Computed values

At the HSE level, SrAg2GaAl [Imm2, no. 44] shows a calculated electronic band gap of 0.0 eV. According to LDA (VWN), LiCuH [P4/mmm, no. 123] (with the lattice vectors of LiPdH) has an electronic density of states near the Fermi level (within about 0.2 eV) of 0.240 states/eV per atom and a Fermi-surface average of v_F of 8.489 10⁵ m/s. At the MN15 level, MgZn2SeTe2 [Imm2, no. 44] (sheared by +6.75% between the [100] and [010] axes) shows a calculated electronic band gap of 3.4 eV. According to DFT-LDA, AsAt3 [R-3, no. 148] has an elastic modulus C13 of 9.96 GPa, an elastic modulus C33 of 26.20 GPa, an elastic modulus C44 of 7.93 GPa and a Poisson's ratio ν_H in the Hill approximation of 0.265. At the r²SCAN level, Mg2ScIn [P4/mmm] shows a lowest Γ-point phonon frequency excluding acoustic modes (imaginary reported as negative) of 136.8 1/cm. According to r²SCAN, In3P2As [P63mc] has a lowest Γ-point phonon frequency excluding acoustic modes (imaginary reported as negative) of 31.08 1/cm, a directionally averaged lattice thermal conductivity κ_L at room temperature of 34.62 W/mK, a lattice thermal conductivity perpendicular to the c axis at room temperature of 37.35 W/mK, a lattice thermal conductivity κ_L along c at room temperature of 29.16 W/mK and an isotopically pure lattice thermal conductivity κ_pure at room temperature, averaged over x, y and z of 34.72 W/mK. At the HSE level, Cs2CN2 [C2/m, no. 12] shows a Cs-site bond length averaged over the 6 nearest neighbours of 3.234 angstrom. At the rVV10 level, Rh2PtCuAl4 [C222, no. 21] shows an electronic density of states near the Fermi level (within about 0.2 eV) of 0.313 states/eV per atom.